* α-quartz SiO2(10-10) with 7.6 vicinal silanols per nm², after replacing 5.3 OH per nm² by Cl, 1.31 nm² cell: rev-vdW-DF2//r2SCAN+rVV10 shift of the vacuum level from the unmodified surface (against the potential deep in the slab) 0.13 eV
* a rearranged form of amorphous Si3N4 with NH2 and NH, after adsorbing 0.9 HCl per nm², 1.16 nm² cell: RPBE//r2SCAN+rVV10 (remark: a rebuilt layer, which a real surface needn't reach; one patch of a glass that a learned potential made; the starting surface has a lower form) shift of the vacuum level from the unmodified surface (against the potential deep in the slab) -0.08 eV
* H-terminated Si(110) (one H per top Si atom) with 4.8 H per nm² replaced by I, periodic surface cell, 1.25 nm² in area: rev-vdW-DF2//r2SCAN+rVV10 (remark: r2SCAN+rVV10 missed its lab check on level shifts) shift of the vacuum level from the unmodified surface (against the potential deep in the slab) 0.48 eV
* initially bare TiO2-terminated tetragonal SrTiO3(001) surface with 2 F in place of each of 7.4 O per nm², periodic surface cell, 1.21 nm² in area: rev-vdW-DF2//r2SCAN+rVV10 (remark: a rebuilt layer, which a real surface needn't reach; the slab may be too thin) shift of the vacuum level from the unmodified surface (against the potential deep in the slab) -0.07 eV
* rearranged m-ZrO2(001) slab with HCl adsorbed on the bare surface at an areal density of 2.8 nm⁻², periodic surface cell, 1.07 nm² in area: RPBE//r2SCAN+rVV10 (remark: a rebuilt layer, which a real surface needn't reach) shift of the vacuum level from the unmodified surface (against the potential deep in the slab) 0.07 eV
* Ge(111), with one Cl on each top Ge atom, after adsorbing 3.2 Cl per nm², 1.25 nm² cell: rev-vdW-DF2//r2SCAN+rVV10 (remark: a rebuilt layer, which a real surface needn't reach; r2SCAN+rVV10 missed its lab check on level shifts) shift of the vacuum level from the unmodified surface (against the potential deep in the slab) 0.27 eV
* GaN(0001) at 3 F per 4 top-layer Ga, in which 1.0 N atoms per nm² have each been replaced by 3 F, periodic surface cell, 1.05 nm² in area: RPBE//r2SCAN+rVV10 (remark: a rebuilt layer, which a real surface needn't reach; the polar slab has an unscreened field) shift of the vacuum level from the unmodified surface (against the potential deep in the slab) -0.45 eV
* initially bare GaAs(110), after adsorbing 17.7 Br per nm², 1.35 nm² cell: RPBE//r2SCAN+rVV10 (remark: a lower structure may exist; a rebuilt layer, which a real surface needn't reach; r2SCAN+rVV10 missed its lab check on level shifts) shift of the vacuum level from the unmodified surface (against the potential deep in the slab) 0.60 eV
* initially bare α-Al2O3(0001), after replacing 2.9 O per nm² by 2 Cl each, 1.37 nm² cell: RPBE//r2SCAN+rVV10 (remark: a rebuilt layer, which a real surface needn't reach) shift of the vacuum level from the unmodified surface (against the potential deep in the slab) 2.05 eV
* (111)-oriented bixbyite Y2O3 with 4.6 oxygen atoms per nm² of its clean surface exchanged for bromine at 2 Br per O, periodic surface cell, 1.94 nm² in area: r2SCAN+rVV10 (remark: a rebuilt layer, which a real surface needn't reach) shift of the vacuum level from the unmodified surface (against the potential deep in the slab) 1.50 eV
* amorphous Si2N2O (1.7 NH2, 3.4 OH, 3.4 NH per nm²) with 5.1 HCl per nm² adsorbed, periodic surface cell, 1.18 nm² in area: RPBE//r2SCAN+rVV10 (remark: a rebuilt layer, which a real surface needn't reach; one patch of a glass that a learned potential made; the starting surface has a lower form) shift of the vacuum level from the unmodified surface (against the potential deep in the slab) 1.08 eV
* diamond(111), with one H on each top C atom, after adsorbing 9.1 O per nm², periodic surface cell, 0.88 nm² in area: RPBE//r2SCAN+rVV10 (remark: r2SCAN+rVV10 missed its lab check on level shifts) shift of the vacuum level from the unmodified surface (against the potential deep in the slab) 1.16 eV
* rearranged fluorinated (10-10)-oriented wurtzite ZnO surface with F, after adsorption of 1.5 × 10¹⁴ HF molecules/cm², periodic surface cell, 1.34 nm² in area: rev-vdW-DF2//r2SCAN+rVV10 (remark: a rebuilt layer, which a real surface needn't reach) shift of the vacuum level from the unmodified surface (against the potential deep in the slab) -0.23 eV
* F-terminated rutile GeO2(110) (terminal fluorine 5.6 nm⁻², bridging fluorine 5.6 nm⁻²) with HF then adsorbed at a coverage of 7.5 nm⁻², periodic surface cell, 1.07 nm² in area: rev-vdW-DF2//r2SCAN+rVV10 (remark: a rebuilt layer, which a real surface needn't reach; sensitive to the slab's thickness) shift of the vacuum level from the unmodified surface (against the potential deep in the slab) -0.53 eV
* initially unpassivated 4H-SiC(11-20) with 14.9 nm⁻² adsorbed Cl, periodic surface cell, 1.07 nm² in area: rev-vdW-DF2//r2SCAN+rVV10 (remark: a rebuilt layer, which a real surface needn't reach; r2SCAN+rVV10 missed its lab check on level shifts) shift of the vacuum level from the unmodified surface (against the potential deep in the slab) 0.69 eV
* anatase TiO2(001) fluorinated with 4.7 terminal F nm⁻², with 2.3 O nm⁻² each exchanged for 2 F, periodic surface cell, 1.28 nm² in area: rev-vdW-DF2//r2SCAN+rVV10 (remark: a rebuilt layer, which a real surface needn't reach) shift of the vacuum level from the unmodified surface (against the potential deep in the slab) 0.10 eV
* initially unpassivated AlN(10-10) with chlorine adsorbed to an areal density of 13.0 atoms/nm², periodic surface cell, 0.93 nm² in area: rev-vdW-DF2//r2SCAN+rVV10 (remark: a rebuilt layer, which a real surface needn't reach) shift of the vacuum level from the unmodified surface (against the potential deep in the slab) 2.27 eV
* initially bare Si0.5Ge0.5(100), with buckled dimers (p(2×2)), after adsorbing 3.3 O per nm², 1.23 nm² cell: r2SCAN+rVV10 (remark: a rebuilt layer, which a real surface needn't reach; one random arrangement of the alloy; this method missed its lab check on level shifts) shift of the vacuum level from the unmodified surface (against the potential deep in the slab) 0.22 eV